Simulation summary

compound & case & theory & remark & result \\
\hline
a-Si$_3$N$_4$ surface bearing 4.3 NH$_2$ groups and 4.3 NH groups per nm² & reaction benzotriazole → C6H4N3* + H* (by N-H scission, opening one of the surface's Si-N bonds), 1.16 nm² cell, gas at 10 Pa & transition-state theory on HSE06-D3(BJ)//r2SCAN+rVV10 & r2SCAN+rVV10 missed its lab check on sticking probabilities; its edge-sharing tetrahedra may be unusually reactive; one patch of a glass that a learned potential made; the slab has a lower form; with estimated vibrations & log10 of the rate constant of the reaction from the adsorbed state in s⁻¹ (250 °C) 8.4 \\
bare C54-TiSi$_2$(001) slab & reaction Mo(NMe2)4 → Mo(NMe2)3* + NMe2* (Mo(NMe2)4 = tetrakis(dimethylamido)molybdenum), 1.57 nm² cell, gas at 10 Pa & transition-state theory on rev-vdW-DF2//r2SCAN+rVV10 & this method missed its lab check on sticking probabilities; its electronic state is in doubt; other bonds change too; the slab has a lower form; with estimated vibrations & log10 of the rate constant of the reaction from the adsorbed state in s⁻¹ (250 °C) 6.9 \\
clean (110) surface of molybdenum & reaction MoOCl4 → MoCl4* + O* at a full inhibitor layer of butylphosphonic acid (bound by BuPO3H2 → PC4H10O3* + ½ H2; 5.9 per nm²), 1.54 nm² cell, gas at 10 Pa & transition-state theory on rev-vdW-DF2//r2SCAN+rVV10 & not checked against measurements; each molecule is taken to wait as the bound ion; from a constrained structure, not a true saddle; its electronic state is in doubt; other bonds change too; the adsorbed precursor is ionized, so this holds only at about one per cell; the inhibitors move aside, over an unknown barrier; the top may be a constrained point on the way into the layer; with estimated vibrations & log10 of the rate constant of the reaction from the adsorbed state in s⁻¹ (400 °C) -52.3 \\
clean (0001) surface of ruthenium & reaction [C4H7O]* + Hf(OtBu)4 → OtBu* + [C4H7O]Hf(OtBu)3* (Hf(OtBu)4 = tetrakis(tert-butoxo)hafnium) at a full inhibitor layer of butanal (bound by butanal → C4H7O* + ½ H2; 3.8 per nm²), 1.57 nm² cell, gas at 10 Pa & transition-state theory on rev-vdW-DF2//r2SCAN+rVV10 & not checked against measurements; from a constrained structure, not a true saddle; with estimated vibrations & log10 of the rate constant of the reaction from the adsorbed state in s⁻¹ (250 °C) -25.0 \\